BAl4As4Sb in Imm2 / DFT (PBEsol) / formation energy from the elements -0.12 eV/atom
VAu2 in Immm, #71 / PET-OMat-S (machine-learned potential) (remark: not the ground state; doubtful: it relaxed to a cell whose proportions differ from the given one's by over 8%) / formation energy from the elements -0.02 eV/atom
Ge5Si3C6 in Cm, #8 / hybrid DFT (HSE06) / formation energy from the elements 0.48 eV/atom
K2CdBrCl3 in Cm / PBEsol+D3 (remark: doubtful: it includes the strain energy of another functional's geometry) / formation energy from the elements -1.68 eV/atom
CdGaAsSe in R3m, #160 / DFT (r2SCAN) / formation energy from the elements -0.57 eV/atom
ZrNi2Cu3 in P6/mmm, #191 / DFT (r2SCAN) / formation energy from the elements -0.18 eV/atom
TiNbSiC in P63mc, #186 / r²SCAN+SOC / formation energy from the elements -0.77 eV/atom
Hf2TaSe4Te2 in P3m1, #156 / r²SCAN+D3(BJ)-ATM / formation energy from the elements -1.13 eV/atom
BaTaNO2 in P4mm, #99 / SCAN / formation energy from the elements -2.64 eV/atom
La2In2O2Se3S in Pmc21 / SevenNet-0 (machine-learned potential) / formation energy from the elements -1.70 eV/atom
Y2Ir2Cu in Immm, #71 / PET-OMat-S (machine-learned potential) / formation energy from the elements -0.69 eV/atom
NbW in Pmm2, #25 / DFT (PBEsol) / formation energy from the elements 0.11 eV/atom
InGaAlAs3 in C2221, #20 / PET-OMAD-S+D3(BJ) (machine-learned potential) / formation energy from the elements -0.24 eV/atom
Nb3MoCN2 in Immm / DFT (r2SCAN) / formation energy from the elements -0.85 eV/atom
Sr2K3TlO4 in Cm, #8 / r²SCAN+D3(BJ) / formation energy from the elements -1.90 eV/atom
Al8Sb5As3 in R3 / PET-OMAD-S+D3(BJ) (machine-learned potential) / formation energy from the elements -0.06 eV/atom